DFT results

We ran r2SCAN+rVV10 on monoclinic Nb2K3Se11 (P21/c, no. 14) and found that its mean atomic volume is 28 Å^3/atom.